Computed values

Formula & Case & Theory & Remark & Segregation energy from the ninth atomic layer to the sixth atomic layer (negative if favourable) [eV] \\
\hline
clean Si(001)-2×1, calculated in a cell of four dimers & neutral C atom on Si's site, in-plane supercell area of 1.18 nm² & rev-vdW-DF2//r2SCAN+rVV10 & r2SCAN+rVV10 missed its lab check & -0.05 \\